Calculated properties

Compound  Space group  Theory  Lattice parameter a [Å]  Lattice constant c [Å]  Calculated density [g/cm3]  Average nearest-neighbor distance [Å]  Minimum first-shell distance around Te [Å]  Longest Te–X distance (X = first-shell neighbor) [Å]  observed
Sb₂Se₂Te  R3̄m  PBE+D3(BJ)  4.109  28.58  6.306  2.880  3.132  3.132  a = 4.12, c = 29.5 Å (hexagonal, single crystal, approximate, end of single-phase solid solution range)